1. La2FeCoO6 in R-3, (11-20) surface, 5.4 Å film: HSE12 ionization energy 6.34 eV
2. Ca2MgZn4Al3 in P-4m2, neutral Zn vacancy (site 2 of 3), 30-atom cell, from the pure elements: r²SCAN (remark: doubtful) defect formation energy 1.14 eV
3. RbTe in Pbam, Sr substituting for Rb, 1 in 16: r²SCAN unit-cell parameter a 5.913 Å, b lattice parameter 11.19 Å, c-axis lattice parameter 4.815 Å, mean dopant-site bond length (CN = 11) 3.697 Å, per-atom volume change ΔV/V0 -1.168 %
4. Hf2CoSn in P21/m: mBEEF calculated band-gap energy 0.00 eV
5. hafnium nickel silicide HfNiSi3 in Cmmm: GGA-PBEsol θD from elastic constants 488.8 K
6. sodium tantalum nitride NaTaN2 in I-42d, point defect Ta(i)^×, supercell size: 32 atoms: TASK calculated largest energy gap near the Fermi level 1.443 eV, calculated electronic gap between occupied and empty levels 0.411 eV
7. VHf4TaC6 in P1, neutral C vacancy (next to 4 Hf and 2 V), 36-atom cell, from the pure elements: GGA-PBEsol defect formation energy 0.20 eV
8. hafnium zirconium molybdenum nitride HfZr2MoN4 in P3m1, point defect V(Hf)^×, pure-element reservoirs, 32-atom supercell: GGA-PBEsol defect formation energy 2.25 eV